Calculated properties

Calculations on gaseous GaCl(NH3) (name: amminechlorogallium) with ωB97M-V//ωB97X-D3(BJ) (remark: the ion is at best metastable) yield a Ga 4p share of the extra electron's orbital in the fragmented anion of 92 %, a Cl 3p share of the extra electron's orbital in the fragmented anion of 4 % and a root-mean-square radius of the extra electron's orbital in the fragmented anion of 2.5 Å. Calculations on gaseous GaMe2(OH2) (name: aquadimethylgallium) with ωB97M-V//ωB97X-D3(BJ) yield a Ga 4p share of the extra electron's orbital in the fragmented anion of 33 %, a Ga 4s share of the extra electron's orbital in the fragmented anion of 28 %, a C 2p share of the extra electron's orbital in the fragmented anion of 17 %, a H 1s share of the extra electron's orbital in the fragmented anion of 8 %, a C 2s share of the extra electron's orbital in the fragmented anion of 4 % and a share of the extra electron's orbital in the fragmented anion that lies outside the free atoms' occupied shells of 7 %. Calculations on gaseous GaH2(OH2) (name: aquadihydridogallium) with ωB97M-V//ωB97X-D3(BJ) yield a Ga 4p share of the extra electron's orbital in the fragmented anion of 50 %, a Ga 4s share of the extra electron's orbital in the fragmented anion of 27 %, a H 1s share of the extra electron's orbital in the fragmented anion of 19 % and a root-mean-square radius of the extra electron's orbital in the fragmented anion of 2.0 Å.